Simulation summary

With r2SCAN, we obtain for ScAlSi(11-21) surface (space group P-62m, #189) a surface energy of 1.17 J/m2.